Computed values

At the PET-OMat-S (machine-learned potential) level, MoCoIrGe in F-43m shows a bulk modulus of 239 GPa.
At the DFT-PBEsol level, CaIn2 in P63/mmc (under biaxial strain of +3% in the (11-20) plane) shows a density of states within about 0.2 eV of the Fermi energy of 0.180 states/eV per atom, an energy relative to the unstrained structure of 11.31 meV atom⁻¹ and an average in-plane stress (tensile positive) of 2.165 GPa.